[DFT (r2SCAN)] carbon on oxygen's site with extra hydrogen near the interface of amorphous SiO2 on amorphous InGaZnO4, model 2, depth in a-InGaZnO4 = 6.6 Å, relative to interface 1 (remark: one site in one model; one charge is only metastable; the glass itself may hold the carrier; a nearby site is lower; a lower state of another sort isn't counted; includes a wider rearrangement of the stack; its depth differs with its charge; the same calculation in HSE06 missed its lab check): (+3/+2) charge transition level above the a-InGaZnO4 VBM = -0.97 eV